Computed values

| Formula | Symmetry | Functional | E_form [eV per atom] |
|---|---|---|---|
| FrGdHgS3 | Cmcm | r2SCAN+rVV10 | -1.5 |
| NiZrSc | Cm, #8 | r2SCAN | -0.3 |
| PdRb5PoO2 | P4/mmm, #123 | r2SCAN+rVV10 | -1.1 |
| Al6Rh5Fe | Immm, #71 | r2SCAN | -1.0 |
| NbTl2RbBr8 | P2/m, #10 | r2SCAN+rVV10 | -1.1 |
| SnIn3La8 | Pmmn, #59 | r2SCAN | -0.6 |
| Pd7CaSr2B2 | R-3m, #166 | r2SCAN | -0.6 |
| Sc3CSe2 | C2/m, #12 | r2SCAN | -1.5 |
| Cd4Rh3Li | I4/mmm, #139 | r2SCAN | -0.2 |
| InNi2CoC | P4/mmm, #123 | r2SCAN | 0.0 |
| Fr2LiCeBr6 | Fm-3m | r2SCAN+U | -2.1 |
| SrCu7F12 | Immm | r2SCAN+U | -1.9 |
| Ta2NbWB4 | Amm2 | r2SCAN | -0.8 |
| HgRaF5 | Immm, #71 | r2SCAN | -2.4 |
| RuHfP | Pnma, #62 | r2SCAN | -1.2 |
| Rh4SrAs2 | P42/mnm, #136 | r2SCAN | -0.7 |